Simulation summary

| formula | system | method | remark | defect level (+3/+2) above E_V of a-In2O3 [eV] |
|---|---|---|---|---|
| Fe on In's site with added H near the interface of amorphous HfO2 on amorphous In2O3 | 3.0 Å into the amorphous In2O3 from interface 1 | HSE06 | one site in one model; a metastable level; the glass itself may hold the carrier; includes a wider rearrangement of the stack; involves a charge at which the stack's own anions bond to each other; not checked against measurements | 1.62 |